* petedunnite (CaZnSi2O6) (C2/c, #15): DFT-HSE06 calculated VBM–CBM gap 6.22 eV
* monoclinic AuVO3 (C2/m, #12): r2SCAN, of the electrons alone linear birefringence 0.350, refractive index n 2.549
* tetragonal PbLaBiO4 (I4mm, #107): DFT-r2SCAN density 8.02 g/cm^3, energy relative to competing phases 52 meV/atom
* orthorhombic IrPS (Pca21, #29): a calculation of effective masses (r2SCAN on HSE06's structure, without spin-orbit coupling) smallest principal effective mass of holes 0.60 m0, hole effective mass in the heaviest direction 0.97 m0, separation ΔE between the top valence band and the next lower band at the hole band edge 0.19 eV, smallest vertical gap to the next band up among states near the conduction band edge 0.98 eV, smallest energy separation to the next band among states near the valence band maximum 0.00 eV, energy separation between the CBM and the opposite-spin conduction band edge 0.00 eV